Calculated properties

Within HSE06 hybrid DFT, Sn3SiCGe3 (Amm2) is found to have an energy of formation of 0.52 eV per atom.
TlSb2O4Br (P4/mmm) was studied in HSE06 hybrid DFT, where its energy of formation equals -1.00 eV per atom.
Within PET-MAD-S 1.6+D3(BJ) (machine-learned potential), Ca2In2S5 (P-3m1, #164) is found to have an energy of formation of -1.59 eV per atom.
HfTeH2 (R3m, #160) was studied in RPA@r2SCAN, where its energy of formation equals -0.54 eV per atom.